With HSE06, on the structure from r2SCAN, of the electrons alone, at long wavelengths, we obtain for PbC4O4 (space group #12) a Δn (HSE06) of 0.573 and a n (HSE06) of 1.922.